Simulation summary

Formula & Space group & Theory & Absorption threshold for vertical transitions at α = 1 μm⁻¹ [eV] & Theoretical onset energy in excess of the band gap E$_{g}$ [eV] & Absorption threshold for vertical transitions at α = 10 μm⁻¹ [eV] & Direct absorption coefficient at 589 nm [per μm] & Ideal PCE at 0.5 μm absorber thickness (direct transitions only) [%] \\
\hline
Ca$_{3}$Cs$_{4}$H$_{10}$ & I4/mmm & r2SCAN shifted to the HSE06 gap & 4.10 & 0.00 & 4.58 & 0.00 & 0.0 \\
Rb$_{2}$Fe$_{2}$O$_{9}$As$_{2}$ & Pnma & r2SCAN+U shifted to the HSE06 gap & 3.37 & 0.40 & 4.32 & 0.00 & 1.7 \\
BaCm$_{2}$F$_{8}$ & C2/m & r2SCAN shifted to the HSE06 gap & 7.31 & 0.15 & 7.65 & 0.00 & 0.0 \\
K$_{2}$CsSbF$_{6}$ & R3 & r2SCAN shifted to the HSE06 gap & 5.81 & 0.01 & 6.01 & 0.00 & 0.0 \\
Sn$_{2}$Mg$_{2}$BaO$_{7}$ & I4/mmm & r2SCAN shifted to the HSE06 gap & 3.97 & 0.77 & 4.72 & 0.00 & 0.0 \\
Nb$_{2}$AcRbO$_{7}$ & P4/mmm & r2SCAN shifted to the HSE06 gap & 4.36 & 1.26 & 5.13 & 0.00 & 0.4 \\
C$_{18}$H$_{12}$Br$_{2}$O$_{2}$ & P2$_{1}$ & r2SCAN+rVV10 shifted to the HSE06 gap & 2.85 & 0.28 & 2.88 & 0.00 & 5.6 \\
CaGeB$_{2}$O$_{6}$ & C2/c & r2SCAN shifted to the HSE06 gap & 6.88 & 0.39 & 7.18 & 0.00 & 0.0 \\
Cs$_{2}$Cu$_{2}$P$_{6}$O$_{18}$·8H$_{2}$O & P$\bar{1}$ & r2SCAN shifted to the HSE06 gap & 6.23 & 1.62 & 9.95 & 0.00 & 0.0 \\
CsNpSbO6 & Imma & r2SCAN shifted to the HSE06 gap & 3.73 & 0.80 & 3.95 & 0.00 & 0.5 \\
MoSn$_{2}$KF$_{8}$ & P$\bar{1}$ & r2SCAN+U shifted to the HSE06 gap & 3.66 & 0.26 & 3.70 & 0.00 & 0.6 \\
C$_{13}$H$_{14}$MnNO$_{3}$ & C2 & r2SCAN+rVV10 shifted to the HSE06 gap & 5.25 & 0.19 & 5.50 & 0.00 & 0.0 \\
BeZnSe$_{2}$ & Cm & r2SCAN shifted to the HSE06 gap & 3.60 & 0.08 & 4.56 & 0.00 & 0.9 \\
HfAg$_{3}$F$_{7}$ & Cm & r2SCAN shifted to the HSE06 gap & 3.88 & 0.38 & 4.73 & 0.00 & 0.4 \\
Cs2PbF6 & P-3m1 & r2SCAN shifted to the HSE06 gap & 5.82 & 0.02 & 6.10 & 0.00 & 0.0 \\
PdK$_{2}$O$_{2}$ & Immm & r2SCAN shifted to the HSE06 gap & 3.99 & 0.68 & 4.06 & 0.00 & 0.1 \\